diffusion of the interstitial O along the coincidence interface of tetragonal MoSi2(110) with β-Si3N4(0001), matched at 3:1 surface cells, rotated by 29.9°, Si3N4 strained by 3.1% and 2.8%
functional: RPBE
remark: the same calculation in r2SCAN missed its lab check; an idealized interface; some host atoms leave their sites in the lowest form
ΔE_seg (reference: same defect in bulk MoSi₂, negative = segregation favored): -3.55 eV

diffusion of the interstitial O along the (103)[010] symmetric tilt grain boundary in C11b MoSi2
functional: RPBE
remark: not checked against measurements
ΔE_seg (reference: same defect in bulk MoSi₂, negative = segregation favored): -1.09 eV

diffusion of the Mo self-interstitial along the coincidence interface of tetragonal MoSi2(110) with N-terminated wurtzite AlN(000-1), matched at 4:9 surface cells, rotated by 0.1°, AlN strained by -2.8% and -3.1%
functional: r2SCAN meta-GGA
remark: this method missed its lab check; an idealized interface; the defect's lowest form includes an antisite, and might come apart
ΔE_seg (reference: same defect in bulk MoSi₂, negative = segregation favored): -7.13 eV

diffusion of the Si self-interstitial along the coincidence interface of tetragonal MoSi2(110) with Ti-terminated TiN(111), matched at 4:9 surface cells, rotated by 0.1°, TiN strained by 0.9% and 0.6%
functional: RPBE
remark: the same calculation in r2SCAN missed its lab check; an idealized interface
ΔE_seg (reference: same defect in bulk MoSi₂, negative = segregation favored): -1.70 eV